Calculated properties

Compound	Symmetry	Method	Result
KB4O6F	R3, No. 146	HSE06	calculated minimum vertical gap between the valence and conduction bands 7.40 eV
TlAsTe2	R-3m, No. 166	derived from perturbation theory for the dielectric response (r²SCAN)	maximum principal refractive index n_max 5.85; average transverse effective charge of thallium 3.28 e